Formula; Space group; Method; Result
rhombohedral CsAcSeS; R3m; r²SCAN+rVV10; "shortest Ac–S bond length 3.01 Å; shortest Ac–Se bond length 3.13 Å; shortest Cs–Se bond length 3.59 Å"
Sc12RuIn3; P4/mmm; r2SCAN; "shortest Sc–Ru bond length 2.92 Å; nearest-neighbour Sc–Sc distance 2.92 Å; shortest Sc–In bond length 3.18 Å"
FeRh2Pt8; C2/m; r2SCAN; "shortest Fe–Pt bond length 2.70 Å; nearest-neighbour Pt–Pt distance 2.70 Å; shortest Rh–Pt bond length 2.72 Å"
trigonal Y3PdZn2; P-3m1; r2SCAN; "shortest Y–Zn bond length 3.03 Å; shortest Y–Pd bond length 3.04 Å"
trigonal Na6OSe2; P-3m1; r2SCAN; "shortest Na–O bond length 2.25 Å; shortest Na–Se bond length 3.01 Å"
monoclinic C8H5BrCl3N3; P21/m; r²SCAN+rVV10; "shortest C–H bond length 1.08 Å; shortest C–N bond length 1.32 Å; nearest-neighbour N–N distance 1.34 Å; nearest-neighbour C–C distance 1.37 Å; shortest C–Cl bond length 1.77 Å; shortest C–Br bond length 1.86 Å"
trigonal Cs2HoTmO4; P-3m1; r2SCAN; "shortest Tm–O bond length 2.29 Å; shortest Ho–O bond length 2.31 Å; shortest Cs–O bond length 3.05 Å"
monoclinic Ag5Cu3HP4O16; C2/c; r²SCAN+U; "shortest H–O bond length 1.19 Å; shortest P–O bond length 1.51 Å; shortest Cu–O bond length 1.93 Å; shortest Ag–O bond length 2.31 Å"
monoclinic Ba3Ag4Al7; C2/m; r2SCAN; "nearest-neighbour Al–Al distance 2.62 Å; shortest Ag–Al bond length 2.65 Å; shortest Ba–Al bond length 3.38 Å; shortest Ba–Ag bond length 3.39 Å"
La8NiRuRh2; P2/m; r2SCAN; "shortest La–Ru bond length 2.80 Å; shortest La–Ni bond length 2.81 Å; shortest La–Rh bond length 2.83 Å"
tetragonal ZrSnO4; I41/a; r2SCAN; "shortest Sn–O bond length 1.98 Å; shortest Zr–O bond length 2.13 Å"
TlV3O6(SeO3)2; P63; r²SCAN+rVV10; "shortest V–O bond length 1.65 Å; shortest Se–O bond length 1.71 Å; shortest Tl–O bond length 2.87 Å"
NdSmCl3; C2/m; r²SCAN+rVV10; "shortest Nd–Cl bond length 2.79 Å; shortest Sm–Cl bond length 2.80 Å"
Sc6AgTe2; Pnma; r2SCAN; "shortest Sc–Ag bond length 2.83 Å; shortest Sc–Te bond length 2.92 Å"
tetragonal NiPdTeO6; P42nm; r²SCAN+U; "shortest Te–O bond length 1.94 Å; shortest Pd–O bond length 1.99 Å; shortest Ni–O bond length 2.00 Å"
monoclinic nickel(IV) fluoride; C2/m; r²SCAN+U+rVV10; "nearest-neighbour F–F distance 1.40 Å; shortest Ni–F bond length 2.01 Å"
Y2ScZn2; Immm; r2SCAN; "nearest-neighbour Zn–Zn distance 2.60 Å; shortest Sc–Zn bond length 2.74 Å; shortest Y–Zn bond length 3.05 Å"
tetragonal silver(I) sulfide; P4/nmm; r²SCAN+rVV10; shortest Ag–S bond length 2.44 Å
rhombohedral Ba4LaMn3O12; R-3m; r²SCAN+U; "shortest Mn–O bond length 1.81 Å; shortest La–O bond length 2.33 Å; shortest Ba–O bond length 2.74 Å"
LiAg2Al; Fm-3m; r2SCAN; "shortest Ag–Al bond length 2.72 Å; shortest Li–Ag bond length 2.72 Å"
tetragonal ScHf3Cu2; P4mm; r2SCAN; "shortest Hf–Cu bond length 2.81 Å; shortest Sc–Cu bond length 2.86 Å"
hexagonal Tb3FeAlS7; P63; r2SCAN; "shortest Al–S bond length 2.23 Å; shortest Fe–S bond length 2.48 Å; shortest Tb–S bond length 2.76 Å"
CeRh2; Fd-3m; r2SCAN; "nearest-neighbour Rh–Rh distance 2.67 Å; shortest Ce–Rh bond length 3.13 Å"
Rb2LiPuBr5; Cmc21; r²SCAN+U; "shortest Li–Br bond length 2.44 Å; shortest Pu–Br bond length 2.97 Å; shortest Rb–Br bond length 3.37 Å"
tetragonal Sc2AuZn; P4/mmm; r2SCAN; "shortest Sc–Au bond length 2.91 Å; shortest Sc–Zn bond length 2.91 Å"
orthorhombic hafnium metal; Fmm2; r2SCAN; nearest-neighbour Hf–Hf distance 3.10 Å
orthorhombic ScCoSi2; Cmcm; r2SCAN; "shortest Co–Si bond length 2.32 Å; shortest Sc–Co bond length 2.58 Å"
orthorhombic LiEuAs; Pnma; r2SCAN; "shortest Li–As bond length 2.64 Å; shortest Eu–As bond length 3.09 Å"
tetragonal Nb2CrB2; P4/mbm; r2SCAN; "nearest-neighbour B–B distance 1.85 Å; shortest Nb–B bond length 2.39 Å; shortest Cr–B bond length 2.41 Å"
monoclinic Ba3As2S8; P21/c; r²SCAN+rVV10; "shortest As–S bond length 2.16 Å; shortest Ba–S bond length 3.17 Å"
monoclinic BaMg9Ag3; C2/m; r2SCAN; "nearest-neighbour Ag–Ag distance 2.83 Å; shortest Mg–Ag bond length 2.83 Å; shortest Ba–Mg bond length 3.62 Å"
tetragonal TiV2Pt; P42/mmc; r2SCAN; "nearest-neighbour V–V distance 2.42 Å; nearest-neighbour Ti–Ti distance 2.44 Å; shortest V–Pt bond length 2.71 Å"